Formula	Case	Theory	Remark	Areal density of Al(film)–Cu(electrode) contacts [per nm²]	Minimum Al(film)–Cu(electrode) interatomic distance d$_{min}$ [Å]	⟨d⟩ of Al(film)–Cu(electrode) contacts [Å]
w-Al$_{0.86}$B$_{0.14}$N(0001) capacitor (Cu(111) electrodes, shorted, V = 0)	8 ML (cation planes), zigzag-chain ordered alloy, fcc Cu strained in-plane to the film, ideal abrupt interfaces, single domain, interface that P points into	r2SCAN+rVV10	not checked against measurements; the electrode is strained by up to 6.1%	32.3	2.50	2.76